Simulation summary

Compound	Space group	System	Method	Remark	Result
D022 TiAl3	I4/mmm	-	r2SCAN meta-GGA	-	D(E) averaged from about 0.4 eV below to about 0.4 eV above E_F 0.434 states/eV per atom
Ta2Nb2W7Mo	P3m1	-	r2SCAN meta-GGA	-	D(E) averaged from about 0.4 eV below to about 0.4 eV above E_F 0.461 states/eV per atom
PdIn2	Fm-3m	-	r2SCAN meta-GGA	-	volume 21.8 Å3/atom
Co6NiGe4	P3m1	neutral V(Co) defect (site 5 of 6), supercell size: 33 atoms, reference: pure elements	r2SCAN meta-GGA	doubtful	energy of formation -0.18 eV
Hf2Zr3C2N3	Cm	neutral N vacancy (site 2 of 3), 30-atom cell	r2SCAN+SOC	-	D(E) averaged from about 0.4 eV below to about 0.4 eV above E_F 0.262 states/eV per atom
Zr4SnPN2	P-6m2	(11-20) surface plane, 6.7-Å-thick slab	HSE06 hybrid DFT	doubtful: it includes the strain energy of another functional's geometry	γ_surf 1.79 J m-2
La4SiGeBr4	P2/m	-	r2SCAN+D3(BJ)	doubtful	electron band mass 0.42 mₑ
NbTe4	C2/c	Bi substituting for Nb, 1 in 6	MACE-MPA-0 (machine-learned potential)	-	substitution energy 2.59 eV